Task: estimate the PBEsol on HSE06 geometries result for C substituting for Si neighboring Zr substituting for Si in quartz (SiO₂) (P3₂21) (charge -1, spin 1/2, about C1 symmetry, nucleus: O with 1 C at 1.37 Å and 1 Si at 1.62 Å, 1.37 Å from the atom with the most spin) (remark: a lower, rearranged state exists).
Answer: isotropic ¹⁷O hyperfine constant A_iso -3.64 MHz, uniaxial hyperfine constant b of the oxygen-17 nucleus (A∥ = a + 2b) -14.7 MHz, ¹⁷O quadrupolar coupling constant CQ -8.14 MHz and Voronoi spin population of the atom 0.082 electrons

Task: estimate the r2SCAN on HSE06 geometries result for Y substituting for Al neighboring Zn substituting for Al in sapphire (Al₂O₃) (charge 0, spin 1/2, about C1 symmetry, nucleus: O with 4 Al at 1.86 to 2.00 Å, 2.48 Å from the atom with the most spin) (remark: in a test radical the isotropic part was over 25% off the all-electron value).
Answer: isotropic ¹⁷O hyperfine constant A_iso -16.0 MHz and uniaxial hyperfine constant b of the oxygen-17 nucleus (A∥ = a + 2b) -16.3 MHz

Task: estimate the DD-PBE0 on HSE06 geometries result for Ga substituting for Mg neighboring Sc substituting for Mg in cubic MgO (Fm3̄m) (charge +1, spin 1/2, about C2v symmetry, nucleus: O with 5 Mg at 2.07 to 2.13 Å and 1 Ga at 2.17 Å, 2.17 Å from the atom with the most spin, mean of 2 alike) (remark: this charge is never the stable one).
Answer: isotropic ¹⁷O hyperfine constant A_iso -121 MHz, uniaxial hyperfine constant b of the oxygen-17 nucleus (A∥ = a + 2b) -12.2 MHz, ¹⁷O quadrupolar coupling constant CQ -1.14 MHz and Voronoi spin population of the atom 0.083 electrons

Task: estimate the PBEsol on HSE06 geometries result for S on O's site in HfZrO4 (Pc) (polar orthorhombic phase, Hf and Zr in alternate (001) planes, charge +1, spin 1/2, on the O site with 2 Hf and 1 Zr at a mean 2.11 Å, about C1 symmetry, nucleus: O with 2 Hf at 2.15 to 2.25 Å and 2 Zr at 2.18 to 2.23 Å, 2.88 Å from the atom with the most spin) (remark: this charge is never the stable one).
Answer: isotropic ¹⁷O hyperfine constant A_iso -4.59 MHz, uniaxial hyperfine constant b of the oxygen-17 nucleus (A∥ = a + 2b) -3.18 MHz, ¹⁷O quadrupolar coupling constant CQ -1.56 MHz and Voronoi spin population of the atom 0.020 electrons

Task: estimate the HSE result for S substituting for O neighboring an O vacancy defect in zincite (ZnO) (charge +1, spin 1/2, about Cs symmetry, nucleus: O with 4 Zn at 1.93 to 2.00 Å, 3.71 Å from the atom with the most spin, mean of 2 alike) (remark: this charge is never the stable one).
Answer: isotropic ¹⁷O hyperfine constant A_iso -12.8 MHz, uniaxial hyperfine constant b of the oxygen-17 nucleus (A∥ = a + 2b) -3.44 MHz, ¹⁷O quadrupolar coupling constant CQ -0.87 MHz, asymmetry parameter of the electric-field-gradient (EFG) tensor 0.35, Voronoi spin population of the atom 0.022 electrons and s contribution to the site's PAW-sphere spin magnetisation 0.002 electrons

Q: What does HSE give for C substituting for O neighboring Zr substituting for Hf in ferroelectric orthorhombic HfO₂ (charge -1, spin 1/2, on the O site with 4 Hf at a mean 2.18 Å, about C1 symmetry, nucleus: O with 3 Hf at 2.08 to 2.12 Å, 4.26 Å from the atom with the most spin) (remark: this charge is never the stable one; the electron may be partly the host's own)?
A: The isotropic ¹⁷O hyperfine constant A_iso is -10.0 MHz, the uniaxial hyperfine constant b of the oxygen-17 nucleus (A∥ = a + 2b) is -2.79 MHz, the ¹⁷O quadrupolar coupling constant CQ is 1.85 MHz, the asymmetry parameter of the electric-field-gradient (EFG) tensor is 0.55, the Voronoi spin population of the atom is 0.016 electrons and the s contribution to the site's PAW-sphere spin magnetisation is 0.001 electrons.

Task: estimate the r2SCAN on HSE06 geometries result for Tc substituting for Zr in monoclinic ZrO₂ (charge 0, spin 3/2, about C1 symmetry, nucleus: O with 1 Tc at 2.12 Å and 3 Zr at 2.16 to 2.29 Å, 2.12 Å from the atom with the most spin) (remark: in a test radical the isotropic part was over 25% off the all-electron value).
Answer: isotropic ¹⁷O hyperfine constant A_iso -5.47 MHz and uniaxial hyperfine constant b of the oxygen-17 nucleus (A∥ = a + 2b) 1.83 MHz

Task: estimate the PBEsol on HSE06 geometries result for Co on Ti's site in rutile TiO2 (P42/mnm) (charge 0, spin 1/2, about C1 symmetry, nucleus: O with 1 Co at 1.85 Å and 2 Ti at 1.96 to 2.06 Å, 1.85 Å from the atom with the most spin) (remark: a lower, rearranged state exists).
Answer: isotropic ¹⁷O hyperfine constant A_iso -2.09 MHz, uniaxial hyperfine constant b of the oxygen-17 nucleus (A∥ = a + 2b) -14.5 MHz, ¹⁷O quadrupolar coupling constant CQ -5.05 MHz and Voronoi spin population of the atom 0.080 electrons

Q: What does r2SCAN on HSE06 geometries give for Al substituting for Si neighboring a H interstitial in zircon (ZrSiO₄) (charge +1, spin 1/2, about C1 symmetry, nucleus: O with 1 Si at 1.64 Å and 2 Zr at 2.19 to 2.32 Å, 2.79 Å from the atom with the most spin) (remark: in a test radical the isotropic part was over 25% off the all-electron value)?
A: The isotropic ¹⁷O hyperfine constant A_iso is -5.71 MHz and the uniaxial hyperfine constant b of the oxygen-17 nucleus (A∥ = a + 2b) is -5.84 MHz.

Task: estimate the HSE result for Fe on Ga's site next to In on Ga's site in β-Ga2O3 (C2/m) (charge 0, spin 5/2, on the Ga site with 6 O at a mean 2.00 Å and the Ga site with 6 O at a mean 2.00 Å, about C1 symmetry, nucleus: O with 2 Ga at 1.83 to 1.94 Å and 1 Fe at 1.95 Å, 1.95 Å from the atom with the most spin).
Answer: isotropic ¹⁷O hyperfine constant A_iso -13.6 MHz, uniaxial hyperfine constant b of the oxygen-17 nucleus (A∥ = a + 2b) -2.60 MHz, ¹⁷O quadrupolar coupling constant CQ 4.21 MHz, asymmetry parameter of the electric-field-gradient (EFG) tensor 0.81, Voronoi spin population of the atom 0.139 electrons and s contribution to the site's PAW-sphere spin magnetisation 0.008 electrons

Q: What does DD-PBE0 on HSE06 geometries give for Al on La's site next to N on O's site in hexagonal La2O3 (P-3m1) (charge 0, spin 1/2, on the O site with 6 La at a mean 2.73 Å, about Cs symmetry, nucleus: O with 4 La at 2.34 to 2.41 Å, 3.0 Å from the atom with the most spin, mean of 2 alike) (remark: this charge is never the stable one)?
A: The isotropic ¹⁷O hyperfine constant A_iso is -0.23 MHz, the uniaxial hyperfine constant b of the oxygen-17 nucleus (A∥ = a + 2b) is -0.96 MHz, the ¹⁷O quadrupolar coupling constant CQ is 0.30 MHz and the Voronoi spin population of the atom is 0.004 electrons.

Q: What does r2SCAN on HSE06 geometries give for Tc on Ge's site in rutile GeO2 (P42/mnm) (charge 0, spin 3/2, about D2h symmetry, nucleus: O with 2 Ge at 1.86 to 1.89 Å and 1 Tc at 1.97 Å, 1.97 Å from the atom with the most spin, mean of 4 alike) (remark: in a test radical the isotropic part was over 25% off the all-electron value)?
A: The isotropic ¹⁷O hyperfine constant A_iso is -2.97 MHz and the uniaxial hyperfine constant b of the oxygen-17 nucleus (A∥ = a + 2b) is -3.65 MHz.

Q: What does HSE give for Al substituting for Si neighboring La substituting for Hf in hafnon (HfSiO₄) (charge -1, spin 1/2, about C1 symmetry, nucleus: O with 1 Al at 1.75 Å and 2 Hf at 2.05 to 2.80 Å, with the most spin)?
A: The isotropic ¹⁷O hyperfine constant A_iso is -41.9 MHz, the uniaxial hyperfine constant b of the oxygen-17 nucleus (A∥ = a + 2b) is -112 MHz, the ¹⁷O quadrupolar coupling constant CQ is -13.2 MHz, the asymmetry parameter of the electric-field-gradient (EFG) tensor is 0.34, the Voronoi spin population of the atom is 0.714 electrons and the s contribution to the site's PAW-sphere spin magnetisation is 0.010 electrons.

Q: What does r2SCAN on HSE06 geometries give for F substituting for O neighboring Zr substituting for Y in cubic Y₂O₃ (charge +1, spin 1/2, on the Y site with 6 O at a mean 2.28 Å, about C1 symmetry, nucleus: O with 4 Y at 2.24 to 2.31 Å, 4.19 Å from the atom with the most spin) (remark: in a test radical the isotropic part was over 25% off the all-electron value)?
A: The isotropic ¹⁷O hyperfine constant A_iso is -11.0 MHz and the uniaxial hyperfine constant b of the oxygen-17 nucleus (A∥ = a + 2b) is -3.31 MHz.